Ca<sub>3</sub>Ni<sub>3</sub>In (space group No. 62) | PBE | maximum local spin moment 0.000 Bohr magnetons
Co<sub>3</sub>Pd (space group No. 44), FM | PBE | total magnetic moment per atom 1.41 μ_B/atom
Ta<sub>2</sub>WTiO<sub>8</sub> (space group No. 6) | MACE-MPA-0 (machine-learned potential) (remark: doubtful: it relaxed to a cell whose proportions differ from the given one's by over 8%) | atomic volume 12.1 A^3/atom
HfSeTe, sheet, +3.6% biaxial strain in its plane | PBE | conduction band minimum below the vacuum level 4.90 eV